First-principles data

rhombohedral Mg3La4Sn (R-3m, No. 166)
functional: N12-SX
density of states within about 0.2 eV of the Fermi level: 0.689 states/eV per atom

cubic TiRhAuSn (F-43m, No. 216)
functional: HISS
density of states within about 0.2 eV of the Fermi level: 0.462 states/eV per atom
mean Fermi velocity: 4.841 10⁵ m/s